First-principles data

We ran DFT (r2SCAN) on Bi substituting for S in KLiS (P63/mmc) (1 in 8) and found that its M_tot per cell is 1 μ_B and its largest atomic spin magnetic moment is 0.334 μ_B.

When a neutral missing fluorine atom (VF) (5-fold site) in trigonal Rb₃NaBe₂F₈ (P-3m1, no. 164) (28-site supercell) is calculated with r2SCAN+D4, the M_tot per cell is 1 μ_B and the largest atomic spin magnetic moment is 0.051 μ_B.